Simulation summary

An In atom (neighbours O at 2.07, 2.07, 2.07, 2.18 and 2.25 Å; nearest metal Ga at 2.96 Å; 6.23 Å from the defect) at an O vacancy holding one H (charge 0; as H on metal; the missing O was bonded to 2 In and 2 Zn; nearest metals Zn at 1.7 Å, Zn at 1.7 Å, In at 2.7 Å, Ga at 3.0 Å and In at 3.2 Å) in amorphous phase of InGaZnO4 (270 K/ps quench) was studied in LAK on r2SCAN geometries (remark: a learned potential made the glass; the structure isn't a minimum in HSE06; it may ionize in a larger cell; this form is never the stable one in HSE06), where its s-projected atomic spin population (PAW sphere) equals 0.002 electrons, its p-projected spin density integrated over the atomic PAW sphere equals 0.001 electrons and its d spin density integrated over the atom's PAW sphere equals 0.001 electrons.
gaseous tBuCHO (name: 2,2-dimethylpropanal) was studied in ωB97X-D3(BJ), where its ZPE equals 3.851 eV.
Within RPBE//rev-vdW-DF2, the reaction Pt(CH3)(Cp)* → Pt(Cp)* + CH3* on Si-terminated PtSi(011) (axes b < a < c) (remark: the surface itself rearranges; the saddle is mainly another motion than the bond's breaking) is found to have an activation energy (Ea) relative to the adsorbed reactant state of 0.18 eV.
The Si_S defect in wurtzite cadmium(II) sulfide in P63mc, #186 was studied in r2SCAN+rVV10 with HSE06 band edges, where its (−/0) level relative to the valence band maximum equals 1.51 eV and its (−/0) level's depth below the conduction band minimum equals 0.72 eV.